transition-state theory on optB88-vdW//r2SCAN+rVV10 predicts that the reaction O-[C4H12NSi]* + Ru(EtCp)(dmpd) → O-Ru(EtCp)* + [C4H12NSi]dmpd (Ru(EtCp)(dmpd) = (2,4-dimethylpentadienyl)(ethylcyclopentadienyl)ruthenium) at a full inhibitor layer of bis(dimethylamino)dimethylsilane (bound by SiMe2(NMe2)2 + H* → SiC4H12N* + C2H7N; 0.7 per nm²) on methylated a-SiO2 slab modeling SiOCH, bearing 2.8 Si-CH3 groups and 1.4 OH groups per nm² (supercell area 1.45 nm², p_gas = 10 Pa) (remark: not checked against measurements; a higher saddle may lie on the way; one patch of a glass that a learned potential made; the slab may have a lower form; with estimated vibrations) has a common logarithm of the net per-site reaction rate in s⁻¹ at 150 °C, competition from other reactions ignored of -28.8, a common logarithm of the net per-site reaction rate in s⁻¹ at 250 °C, competition from other reactions ignored of -23.6 and a common logarithm of the net per-site reaction rate in s⁻¹ at 350 °C, competition from other reactions ignored of -20.0.